Computed values

Calculations on the CdAg₂SiSSe₃(010) surface (space group #8) (film 4.1 angstroms in thickness) with DFT-LDA yield a conduction band minimum below the vacuum level of 3.9 eV.